We ran r2SCAN meta-GGA on Sr substituting for In in monoclinic Al7 In1 N8 (No. 8) (alloy with ordered site occupancies) and found that its shortest Sr–N separation, defect charge +1 is 2.26 Å, its Sr displacement from the ideal lattice site, charge state +1 is 0.17 Å, its shortest Sr–N separation, defect charge 0 is 2.25 Å, its Sr displacement from the ideal lattice site, charge state 0 is 0.18 Å, its shortest Sr–N separation, defect charge -1 is 2.27 Å and its Sr displacement from the ideal lattice site, charge state -1 is 0.05 Å.